DFT results

r2SCAN+rVV10 run on MgIn2SnN4(010) surface [Pmn21, no. 31] (remark: on (010), with the saddle 0.87 eV below the gas) finished: activation energy for H2O dissociation from the gas phase (this run's DFT functional) = 0.00 eV